trigonal GaAl$_{2}$PSb$_{2}$ (P3m1), point defect In$_{Al}$ (next to 4 Sb), 1 in 18 | PBEsol | substitution energy E$_{sub}$ 0.31 eV